At the HISS level, a freestanding sheet of Cl2Se2Zr shows a theoretical widest gap near the Fermi level of 2.725 eV and a theoretical gap between filled and empty levels of 2.725 eV.
According to DFT (LDA), a Br6Li2MnTl(100) slab in P-1, No. 2 (15.6 Å slab) (remark: doubtful: it includes the strain energy of another functional's geometry) has a surface energy of 0.27 J/m².
At the WC level, a CuMg4Rh(100) slab in I422, No. 97 (12.6 Å slab) shows a theoretical band gap of 0.00 eV.
At the DFT-HSE06 level, AsB2Ga4N4P in Cm, No. 8 shows a bulk modulus of 176 GPa.
At the DFT-r2SCAN level, an O3Sr(100) slab in Aea2, No. 41 (11.7 Å slab) shows a surface energy of 0.55 J/m².
At the DFT-r2SCAN level, a CuMoTi(100) slab in P4/nmm, No. 129 (6.2 Å slab) shows a theoretical band gap of 0.00 eV.
At the DFT-PBEsol level, a Co4Sb2Sc(100) slab in P4_2/mnm, No. 136 (3.6 Å slab) shows a surface energy of 1.60 J/m².
At the DFT-r2SCAN level, the (10-10) surface of TiPt2Ga in P63/mmc (3.6 Å film) shows a density of states within about 0.2 eV of the Fermi level of 1.039 states/eV per atom.
At the DFT (LDA) level, a NbRh(101) slab in P4/mmm, No. 123 (11.4 Å slab) (remark: doubtful: the cells may differ in a second way, such as a distortion that only some of them made, so their differences needn't come from the stated change) shows a density of states within about 0.2 eV of the Fermi level of 0.722 states/eV per atom.
At the SOGGA level, the (110) surface of Al2GeSe in I-42d (10.1 Å film) shows an ionization potential of 4.94 eV.
According to DFT-r2SCAN, S_Cl (4-fold site) in rubidium silver bismuth chloride in I4/m, No. 87 (on 1 of 18 sublattice sites) has a substitution energy of 2.44 eV.
According to DFT-r2SCAN, Al4As5In2Sb in P3m1, No. 156 has a lattice constant a of 4.161 Å and a lattice constant c of 20.59 Å.
At the MS-PBEl level, Ca2In3 in Fdd2, No. 43 shows a density of states within about 0.2 eV of the Fermi level of 0.433 states/eV per atom.
At the BLYP level, a BaBi2Zn2(100) slab in I4/mmm, No. 139 (5.0 Å slab) shows a work function of 3.43 eV.
According to DD-RSH-CAM, Hf_Y in beta-YDS (on 1 of 6 sublattice sites) has a theoretical widest gap near the Fermi level of 6.066 eV, a theoretical gap between filled and empty levels of 2.413 eV and a net spin moment of the cell of 1 μB.
According to MACE-MPA-0 (machine-learned potential), CoGeIr2Ni3Si5 in Pmm2, No. 25 has a volume of 12.5 Å³ per atom.
According to DFT-PBEsol, Y8CTe3S3 in R-3m has a density of states within about 0.4 eV of the Fermi level of 0.441 states/eV per atom.
At the DD-RSH-CAM level, Na2AgTlF6 in R3 (remark: doubtful) shows a theoretical widest gap near the Fermi level of 5.851 eV.
At the DFT-HSE06 level, Mn_Ni in CuIrNiS4 in Imma, No. 74 (on 1 of 4 sublattice sites) shows a density of states within about 0.4 eV of the Fermi level of 0.259 states/eV per atom, a spin polarisation near the Fermi level of 56.91 %, a net spin moment of the cell of 3.005 μB and a largest spin moment on one atom of 3.420 μB.
According to SevenNet-l3i5 (machine-learned potential), a neutral H interstitial in BaYZn2Ge2 in P63/mmc (36-atom cell, from the pure elements) has a formation energy of -0.42 eV.
According to DFT-PBEsol, a Cs2SbTl(100) slab in Imm2, No. 44 (9.2 Å slab) has a surface energy of 0.24 J/m².
According to DFT-r2SCAN, neutral B_i in GaMg3Zn8 in Cm, No. 8 (36-atom supercell, elemental reference states) (remark: doubtful: it includes the strain energy of another functional's geometry) has a formation energy of 1.64 eV.
At the DFT-r2SCAN level, neutral V_Ta (site 1 of 3) in CN3Nb2Ta6 in P2/m, No. 10 (24-atom supercell) shows a mean outward shift of the defect site's first shell of neighbours of 0.043 Å and a largest shift of a host atom of 0.089 Å.
At the DFT-HSE06 level, a neutral Cu interstitial in CdHg4ZnS6 in Cm (36-atom cell, from the pure elements) (remark: doubtful: it includes the strain energy of another functional's geometry) shows a formation energy of 1.72 eV.